Simulation summary

1. P diffusion in the fcc Ir matrix, away from grain boundaries: PBEsol (remark: the same calculation in r2SCAN missed its lab check) relative energy of substitutional P, referenced to the most stable P state there 0.00 eV, energy of the P–vacancy complex on Ir sites above the most stable P configuration there 1.00 eV
2. P diffusion along the symmetric tilt grain boundary of hcp Ru with boundary plane (112̄3) and tilt axis [11̄00]: RPBE (remark: the same calculation in r2SCAN missed its lab check) relative energy of substitutional P, referenced to the most stable P state there 0.00 eV, energy of the P–vacancy complex on Ru sites above the most stable P configuration there 0.96 eV, relative energy of the P interstitial or interstitialcy, referenced to the most stable P state there 0.03 eV